Simulation summary

Crystal, Symmetry, Method, Reflectance at 450 nm [%], Reflectance at 550 nm [%], Reflectance at 633 nm [%], Reflectance at 650 nm [%]
Zr5Ru4Zn, "P4/mmm, tetragonal", r2SCAN meta-GGA, 48, 52, 56, 56
Ti2Ta3Rh, C2/m, r2SCAN meta-GGA, 53, 60, 62, 63
LaMgPd4Sn2, "R-3m, rhombohedral", r2SCAN meta-GGA, 37, 42, 61, 65
KNb4O6, "P4/mmm, tetragonal", r2SCAN meta-GGA, 39, 41, 42, 41
Ca2Pd3AgAs4, "P-4m2, tetragonal", r2SCAN meta-GGA, 27, 49, 64, 66
La2Rh4Sn3As, P-4m2, r2SCAN meta-GGA, 43, 47, 48, 46
La2Rh4AgSn3, "P-4m2, tetragonal", r2SCAN meta-GGA, 53, 52, 54, 53
Ca2LaGe4, Immm, r2SCAN meta-GGA, 43, 38, 31, 33
Y3CuSe2, C2/m, r2SCAN meta-GGA, 24, 30, 37, 39
CrRuZn, "I4mm, tetragonal", r2SCAN meta-GGA, 60, 59, 58, 57
FePd6Te, "P4/mmm, tetragonal", r2SCAN meta-GGA, 63, 63, 65, 64
Sc4RhCu2Al, "R-3m, rhombohedral", r2SCAN meta-GGA, 43, 45, 49, 50
La2CuPN, P21/m, r2SCAN meta-GGA, 35, 30, 31, 32
AgZn3, "Pmm2, orthorhombic", r2SCAN meta-GGA, 75, 69, 63, 62
LaVON, "P4/nmm, tetragonal", r2SCAN meta-GGA, 30, 37, 48, 49
Ce2SnH2, "I4/mmm, tetragonal", r2SCAN meta-GGA, 49, 47, 45, 46
Li2CdPb, "Fm-3m, cubic", r2SCAN meta-GGA, 80, 81, 80, 79
Y4Ru7Ge6, Im-3m, r2SCAN meta-GGA, 51, 53, 57, 57
Sc3AlO, "P63/mmc, hexagonal", r2SCAN meta-GGA, 42, 49, 49, 49
Zr4RhZn, "P4/mmm, tetragonal", r2SCAN meta-GGA, 57, 60, 60, 59
Ca3Ag2In4, "C2/m, monoclinic", r2SCAN meta-GGA, 54, 66, 68, 68
Cr2B3, Cmcm, r2SCAN meta-GGA, 50, 53, 56, 56
CuSbTe3, "P21/m, monoclinic", r2SCAN+rVV10, 52, 54, 52, 52
Y4Rh7Bi6, "Im-3m, cubic", r2SCAN meta-GGA, 48, 50, 51, 52